Computed values

We ran B3LYP-D4/C-PCM on the first TS of Si-N bond scission by the H2F3⁻ ion in aqueous solution (Si(NH2)2F-NHSiH3 cluster model of silicon nitride) (3 further explicit waters, etchant at 1 mol/L, associative path; at this point: Si-F forms) and found that its Si–N(leaving group) distance is 1.689 Å, its imaginary frequency magnitude is 78 1/cm, its incipient Si–F bond length is 2.859 Å and its angle between the incoming and leaving groups at the reaction center is 77 degrees. We ran B3LYP-D4/C-PCM on the third intermediate in the aqueous cleavage of the Si-N bond of Si(OH)2-NH in the ring Si(OH)2NH(SiH2NH)2 (a cluster model of silicon nitride) by water (helped by H3PO4) (3 further explicit waters, etchant at 1 mol/L, associative path; at this point: adduct) and found that its Si–N(leaving group) distance is 1.862 Å. When the second transition state in the aqueous cleavage of the Si-N bond of Si(NHSiH3)(NH2)2-NH2 (a cluster model of silicon nitride) by OH⁻ (3 further explicit waters, etchant at 1 mol/L, associative path; at this point: H transfer) is calculated with B3LYP-D4/C-PCM, the Si–N(leaving group) distance is 1.922 Å and the imaginary frequency magnitude is 988 1/cm. When the second transition state in the aqueous cleavage of the Si-N bond of Si(NHSiH3)(OSiH3)(OH)-NHSiH3 (a cluster model of silicon oxynitride) by water (helped by H3PO4) (3 further explicit waters, etchant at 1 mol/L, associative path; at this point: H transfer) is calculated with B3LYP-D4/C-PCM, the Si–N(leaving group) distance is 2.068 Å and the imaginary frequency magnitude is 424 1/cm. When the fifth intermediate in the aqueous cleavage of the Si-N bond of Si(NH2)F2-NH2 (a cluster model of silicon nitride) by F⁻ (3 further explicit waters, etchant at 1 mol/L, associative path; at this point: adduct) is calculated with B3LYP-D4/C-PCM, the Si–N(leaving group) distance is 1.926 Å, the interatomic distance between Si and O in the new bond is 1.742 Å and the angle between the newly formed bond and the leaving-group bond is 87 degrees. We ran ωB97X-D3(BJ) on the product complex of the gas-phase ligand exchange Cu(iPr-amd) + SiH2Cl2 → CuCl + SiH2ClN(C(CH3)(NCH(CH3)2))(CH(CH3)2) (singlet; iPr-amd: N,N'-diisopropylacetamidinate) and found that its Si-N bond distance (bond that forms during the reaction) is 1.74 Å and its Mayer bond order for the silicon–nitrogen bond established in the course of the reaction is 1.03. We ran B3LYP-D4/C-PCM on the fifth transition state in the aqueous cleavage of the Si-N bond of Si(OSiH3)2(NH2)-NHSiH3 (a cluster model of silicon oxynitride) by F⁻ (3 further explicit waters, etchant at 1 mol/L, associative path; at this point: H transfer) and found that its Si–N(leaving group) distance is 2.031 Å and its imaginary frequency magnitude is 834 1/cm. When the intermediate in the aqueous cleavage of the Si-N bond of Si(NHSiH3)3-NH2 (a cluster model of silicon nitride) by water (helped by NH4⁺) (3 further explicit waters, etchant at 1 mol/L, associative path; at this point: adduct) is calculated with B3LYP-D4/C-PCM, the Si–N(leaving group) distance is 2.050 Å, the interatomic distance between Si and O in the new bond is 1.771 Å and the angle between the newly formed bond and the leaving-group bond is 177 degrees. We ran B3LYP-D4/C-PCM on the third transition state in the aqueous cleavage of the Si-N bond of SiF3-NHSiH3 (a cluster model of silicon nitride) by water (helped by F⁻) (3 further explicit waters, etchant at 1 mol/L, associative path; at this point: 2 H transfers) and found that its Si–N(leaving group) distance is 1.886 Å and its imaginary frequency magnitude is 1089 1/cm. We ran B3LYP-D4/C-PCM on the first transition state in the aqueous cleavage of the Si-N bond of SiF3-N(SiH3)2 (a cluster model of silicon nitride) by acid hydrolysis with H3O⁺ (3 further explicit waters, etchant at 1 mol/L, associative path; at this point: Si-O forms) and found that its Si–N(leaving group) distance is 1.683 Å, its imaginary frequency magnitude is 125 1/cm, its incipient Si–O bond length is 2.518 Å and its angle between the incoming and leaving groups at the reaction center is 81 degrees. When the first intermediate in the aqueous cleavage of the Si-N bond of SiF2-NH in the ring SiF2NH(SiH2NH)2 (a cluster model of silicon nitride) by HF with H3O⁺ (3 further explicit waters, etchant at 1 mol/L, its parts already together, associative path; at this point: adduct) is calculated with B3LYP-D4/C-PCM, the Si–N(leaving group) distance is 1.756 Å.